First-principles data

We ran r2SCAN+rVV10 on vacancy-compensated Tm-doped Hf0.5Zr0.5O2 (monoclinic, P21/c) with 12.5% Tm on cation sites and 3.12% vacancies on O sites (relaxed lattice parameters and positions (zero stress), one Hf14Zr14Tm4O62 SQS, no configurational averaging) (remark: not checked against measurements) and found that its ΔE relative to the polar Pca2_1 phase is -15.6 meV per formula unit.